First-principles data

We ran SevenNet-l3i5 (machine-learned potential) on a neutral Al-on-In antisite defect (AlIn) (site 2 of 2) in ScIn2Al3N6 in Cm (36-atom host supercell, chemical potentials taken from the elemental phases) and found that its E_form is -3.14 eV.
When a neutral Cr vacancy in Cr2Co in I4/mmm (27-atom cell, Co-rich) is calculated with MS-PBEl (remark: doubtful: it includes the strain energy of another functional's geometry), the E_form is 2.99 eV.
When a neutral missing P atom (VP) (site 1 of 2) in In7P2Sb5 in P1 (28-atom host supercell, chemical potentials taken from the elemental phases) is calculated with DFT-LDA (remark: doubtful: it includes the strain energy of another functional's geometry), the E_form is 2.38 eV.
When the neutral H interstitial (H_i) in Zr2TiC3 in I4/mmm (30-atom host supercell, chemical potentials taken from the elemental phases) is calculated with r²SCAN, the E_form is 0.49 eV.
When a neutral Al-on-Co antisite defect (AlCo) (site 1 of 3) in Co5Ni2Al7 in P-1 (28-atom host supercell, chemical potentials taken from the elemental phases) is calculated with SevenNet-l3i5 (machine-learned potential), the E_form is 1.47 eV.
When a neutral missing S atom (VS) in Mg2Zn3SSe4 in R3m (40-atom host supercell, chemical potentials taken from the elemental phases) is calculated with HSE (remark: doubtful: it includes the strain energy of another functional's geometry), the E_form is 3.72 eV.
We ran r²SCAN on a neutral O vacancy (next to 2 Ti and 1 V) in Ti4VO8 in C2/m (26-atom cell, from the pure elements) and found that its E_form is 5.43 eV.
We ran GGA-PBEsol on a neutral missing Ge atom (VGe) in Sr2Ga2Ge in C2/m (30-atom host supercell, chemical potentials taken from the elemental phases) and found that its E_form is 2.02 eV.
When a neutral missing Pd atom (VPd) (next to 12 Pd) in RhPd4 in R-3m (35-site supercell, μ_Pd at the Pd-rich limit) is calculated with r²SCAN+SOC (remark: doubtful: it includes the strain energy of another functional's geometry), the E_form is 1.27 eV.
When the neutral B interstitial (B_i) in SrPdSb in P6_3/mmc (24-atom host supercell, chemical potentials taken from the elemental phases) is calculated with LAK (remark: doubtful: it includes the strain energy of another functional's geometry), the E_form is 1.39 eV.
We ran GGA-PBEsol on a neutral Si-on-Te antisite (next to 2 Cu and 2 Si) in Cu2SiTe3 in Cm (30-atom cell, from the pure elements) and found that its E_form is 0.87 eV.
We ran r²SCAN on a neutral missing As atom (VAs) (site 4 of 4) in InGa6As4Sb3 in P1 (28-atom host supercell, chemical potentials taken from the elemental phases) (remark: doubtful) and found that its E_form is 2.81 eV.
When a neutral Ga-on-Zn antisite defect (GaZn) in TiZnGa in P-6m2 (36-atom host supercell, chemical potentials taken from the elemental phases) is calculated with GGA-PBEsol, the E_form is -0.17 eV.
We ran r²SCAN on the neutral S self-interstitial (S_i) in gamma-CaSO4 in P6_422 (54-atom host supercell, chemical potentials taken from the elemental phases) (remark: doubtful: the cell isn't fully relaxed) and found that its E_form is 2.90 eV.
When a neutral Ag vacancy (next to 6 Ag, 1 Al and 7 Mg) in Mg3Ag4Al in R-3m (32-atom cell, from the pure elements) is calculated with r²SCAN, the E_form is 0.66 eV.
When the neutral Au self-interstitial (Au_i) in Sr3Au4Al2 in C2/m (27-atom host supercell, chemical potentials taken from the elemental phases) is calculated with HSE (remark: doubtful: it includes the strain energy of another functional's geometry), the E_form is 0.42 eV.
We ran PET-OMAD-S (machine-learned potential) on a neutral missing Pd atom (VPd) (site 2 of 4) in Ca2Pd9Bi in P4/mmm (24-atom host supercell, chemical potentials taken from the elemental phases) and found that its E_form is 0.83 eV.
When a neutral missing Pb atom (VPb) in K2PbSeTe in P2_1/m (40-atom host supercell, chemical potentials taken from the elemental phases) is calculated with MACE-MPA-0+D3(BJ) (machine-learned potential), the E_form is 1.46 eV.
We ran r²SCAN on a neutral In-on-Mg antisite defect (InMg) (site 5 of 5) in Mg12In3Ga in P4/mmm (32-atom host supercell, chemical potentials taken from the elemental phases) and found that its E_form is -0.07 eV.
We ran r²SCAN+SOC on a neutral Pt vacancy (site 3 of 4) in Ti2Pt9In in P4/mmm (24-atom cell, from the pure elements) and found that its E_form is 2.13 eV.
When a neutral Na-on-In antisite defect (NaIn) (site 1 of 2) in NaIn2BiI6 in R3 (30-atom host supercell, chemical potentials taken from the elemental phases) is calculated with GGA-PBEsol, the E_form is -1.68 eV.
When a neutral Se-on-Ti antisite defect (SeTi) in a sheet of Zr2TiSe6 (36-atom host supercell, chemical potentials taken from the elemental phases) is calculated with r²SCAN, the E_form is 4.78 eV.
When a neutral missing Si atom (VSi) (site 1 of 8) in SnSi8C in Cm (30-atom host supercell, chemical potentials taken from the elemental phases) is calculated with GGA-PBEsol (remark: doubtful: a reported test of magnetic order or of stability may not show what is said of it), the E_form is 1.01 eV.
We ran SCAN+rVV10 on a neutral P-on-Pd antisite in Rb2PdP2 in Cmcm (30-atom cell, from the pure elements) (remark: doubtful: it includes the strain energy of another functional's geometry) and found that its E_form is 2.10 eV.